DFT results

bilayer Mg3Si2O5(OH)4 by r2SCAN+rVV10 => gap between the layers' outermost nuclei 2.11 Å